DFT results

PbCsAs(010) surface [R3m] (film thickness 15.3 Å) was studied in SG4, where its conduction band minimum below the vacuum level equals 2.22 eV. RuLiO3 [Pnma] was studied in MACE-MPA-0 (machine-learned potential), where its compression modulus equals 133 GPa.